{"compound": "Cs8At3Br4", "space_group": "C2/m", "method": "r²SCAN+rVV10", "average QTAIM atomic volume of Cs [Å^3]": 46.1, "average QTAIM atomic volume of At [Å^3]": 67.9, "average QTAIM atomic volume of Br [Å^3]": 52.6}
{"compound": "CuCoLa2", "space_group": "P2_1/m", "method": "r2SCAN", "average QTAIM atomic volume of La [Å^3]": 25.1, "average QTAIM atomic volume of Co [Å^3]": 22.7, "average QTAIM atomic volume of Cu [Å^3]": 21.9}
{"compound": "CoFe5", "space_group": "P-3m1", "method": "r2SCAN", "average QTAIM atomic volume of Fe [Å^3]": 11.4, "average QTAIM atomic volume of Co [Å^3]": 12.1}
{"compound": "Zn3Au2Ag8", "space_group": "P-1", "method": "r2SCAN", "average QTAIM atomic volume of Ag [Å^3]": 18.0, "average QTAIM atomic volume of Au [Å^3]": 20.4, "average QTAIM atomic volume of Zn [Å^3]": 14.0}
{"compound": "RePOCl8", "space_group": "Pnma", "method": "r²SCAN+rVV10", "average QTAIM atomic volume of Re [Å^3]": 12.2, "average QTAIM atomic volume of P [Å^3]": 4.9, "average QTAIM atomic volume of O [Å^3]": 15.6, "average QTAIM atomic volume of Cl [Å^3]": 29.7}
{"compound": "PdSrBa14", "space_group": "Amm2", "method": "r2SCAN", "average QTAIM atomic volume of Ba [Å^3]": 61.9, "average QTAIM atomic volume of Sr [Å^3]": 71.4, "average QTAIM atomic volume of Pd [Å^3]": 48.6}
{"compound": "BaIr3Ga2", "space_group": "P6/mmm", "method": "r2SCAN", "average QTAIM atomic volume of Ba [Å^3]": 22.4, "average QTAIM atomic volume of Ir [Å^3]": 21.2, "average QTAIM atomic volume of Ga [Å^3]": 12.0}
{"compound": "Sb2AsSe", "space_group": "Cm", "method": "r²SCAN+rVV10", "average QTAIM atomic volume of Sb [Å^3]": 25.9, "average QTAIM atomic volume of As [Å^3]": 25.6, "average QTAIM atomic volume of Se [Å^3]": 26.9}